PBEsol predicts that Hf$_2$MoPd (P4/mmm) has a lowest optical phonon frequency at Γ (imaginary shown as negative) of 82.06 1/cm.
MACE-MPA-0 (machine-learned potential) gives ordered CuS$_{0.25}$Se$_{0.25}$Te$_{0.5}$ (P3m1) a lowest optical phonon frequency at Γ (imaginary shown as negative) of 32.47 1/cm.